Task: estimate the GGA-PBEsol result for Al replacing Ni (site 2 of 4) in Ni<sub>7</sub>Zn<sub>3</sub> in C2/m (dopant: Al, 14.3%).
Answer: lattice constant a 12.85 Å, lattice constant b 3.508 Å, lattice constant c 5.121 Å, mean distance from the doped site to its 12 nearest neighbours 2.540 Å and change in volume per atom 3.166 %

Q: What does HSE give for S replacing Te (next to 3 As) in As<sub>2</sub>Sn<sub>2</sub>Te<sub>5</sub> in P-3m1 (1/20 substitution)?
A: The calculated widest gap near the Fermi level is 0.442 eV and the calculated gap between filled and empty levels is 0.442 eV.

Task: estimate the SOGGA result for a neutral Y vacancy in S<sub>3</sub>Sr<sub>2</sub>Y in P-3m1 (24 atoms/cell).
Answer: density of states within about 0.4 eV of the Fermi level 0.170 states/eV per atom

Q: What does HSE give for Au<sub>2</sub>PdTi in Pmmn?
A: The density of states within about 0.2 eV of the Fermi level is 0.355 states/eV per atom.